Relaxed structures from a DFT study of N on O's site next to interstitial Na in SiO2 (P3221)

They can include metastable forms, forms that only their symmetry keeps from distorting, and reference structures, such as a clean host or a free molecule. Many lattices were held, and may come from another functional. Learned potentials proposed many of the starting structures, and made any amorphous part.

A supercell with the defect (1 N, 1 Na, 95 O and 48 Si atoms, charge -1, net moment 1 μB), relaxed in HSE06:
145
Lattice="-12.2981 4.2602 0 -2.4596 -12.7805 0 7.3788 4.2602 10.8321" pbc="T T T"
Si -8.52 -6.257 0.03
Si -3.63 -6.276 -0.001
Si -13.343 -6.098 0.019
Si -11.041 -2.043 0.012
Si -6.066 -2.028 0.005
Si -1.412 -2.253 0.11
O -2.166 -6.036 0.623
O -11.841 -5.823 0.596
O -9.586 -1.768 0.641
O -12.191 2.368 0.628
O -4.654 -10.187 0.706
O -7.056 -6.007 0.654
O -4.647 -1.854 0.729
O -7.121 2.491 0.722
O -9.646 1.8 1.029
N -2.074 -10.962 1.119
O -7.125 -2.526 1.115
O -4.638 1.77 1.142
O -9.493 -6.73 1.226
O -4.615 -6.724 1.198
O -12.03 -2.534 1.188
O -2.246 -2.869 1.338
Si -11.069 1.995 1.742
Si -3.539 -10.713 1.781
Si -6.083 -6.54 1.827
Si -1.193 -6.521 1.813
Si -10.975 -6.436 1.805
Si -8.561 -2.266 1.782
Si -6.061 1.992 1.83
Si -3.67 -2.355 1.906
O -6.602 -7.94 2.423
O -11.556 -7.826 2.38
O -9.067 -3.639 2.443
O -11.494 0.611 2.431
O -1.685 0.665 2.388
O -1.739 -7.86 2.5
O -6.567 0.602 2.471
O -4.285 -3.662 2.594
O 1.318 -1.087 2.837
O -1.12 -5.367 2.937
O -8.47 -1.136 2.926
O -3.601 -9.652 3.033
O -6.077 -5.48 3.047
O -10.919 -5.377 3.027
O -3.487 -1.17 2.978
O -5.997 3.102 3.003
Si -2.572 0.032 3.549
Si -10.038 4.3 3.513
Si -7.508 -8.534 3.619
Si -9.963 -4.238 3.645
Si -0.179 -4.232 3.571
Si -7.535 -0.017 3.601
Si -2.652 -8.527 3.654
Si -5.193 -4.324 3.73
O -1.085 -3.053 4.181
O -8.481 1.125 4.222
O -3.54 1.129 4.227
O 1.354 1.141 4.247
O -8.402 -7.374 4.282
O -3.586 -7.403 4.345
O -10.843 -3.068 4.308
O -6.149 -3.202 4.367
O -9.1 3.618 4.641
O 0.73 -4.836 4.741
O -1.608 -0.543 4.718
O -1.674 -9.133 4.79
O -8.993 -4.876 4.757
O -6.622 -0.654 4.763
O -4.107 3.632 4.777
O -4.237 -4.924 4.879
Si -1.126 -1.938 5.345
Si -8.562 2.28 5.345
Si -8.512 -6.25 5.435
Si 1.328 -6.165 5.421
Si -3.62 2.229 5.397
Si 1.305 2.256 5.41
Si -3.66 -6.29 5.503
Si -6.157 -2.023 5.468
O 0.32 -1.746 6.017
O -9.532 -1.471 6.014
O -7.101 2.559 5.968
O -7.078 -5.987 6.13
O -2.196 -6.018 6.106
O -4.679 -1.785 6.065
O -2.196 2.47 6.104
O 2.755 2.488 6.06
O 2.759 -2.458 6.538
O -2.152 -2.424 6.483
O -4.674 1.706 6.504
O 0.303 -6.662 6.559
O -7.165 -2.456 6.638
O 0.291 1.747 6.56
O -7.085 6.014 6.553
O -4.642 -6.781 6.691
Si -6.13 1.991 7.127
Si -1.138 -6.487 7.232
Si -8.663 -2.182 7.195
Si -3.589 -2.234 7.161
Si 1.306 -2.239 7.194
Si -1.145 2 7.232
Si 3.774 2.03 7.233
Si -6.093 -6.458 7.314
O 2.835 -7.776 7.535
O -6.749 0.64 7.732
O -3.994 -3.663 7.784
O 3.26 0.62 7.847
O -1.609 -7.887 7.878
O 0.773 -3.605 7.859
O -1.647 0.632 7.912
O -4.2 4.988 8.002
O -3.513 -1.137 8.338
O -5.998 3.08 8.304
O -1.098 -5.364 8.388
O -5.964 -5.285 8.431
O 1.371 -1.119 8.351
O -1.038 3.14 8.368
O 3.859 3.118 8.39
O 3.807 -5.439 8.459
Si 2.43 -8.522 9.022
Si -4.915 -4.176 8.991
Si -0.136 -4.246 9.036
Si -7.534 0.002 8.998
Si -2.602 -0.012 9.039
Si 2.326 0.003 9.002
Si -5.145 4.214 9.048
Si -0.086 4.26 9.025
O -5.75 -2.97 9.635
O 1.423 -7.391 9.696
O -1.074 -3.113 9.701
O 3.815 -3.146 9.688
O -3.563 1.109 9.678
O 1.392 1.138 9.657
O -6.192 5.221 9.729
O -1.026 5.399 9.668
O -6.427 -0.495 10.05
O -4.017 -4.853 10.14
O 0.79 -4.884 10.176
O -1.674 -0.629 10.203
O 3.235 -0.643 10.168
O -4.205 3.584 10.195
O 0.825 3.627 10.195
Na -7.482 -4.12 10.488
O 5.263 3.36 10.494
Si 1.332 -6.268 10.831
Si -1.14 6.528 10.81
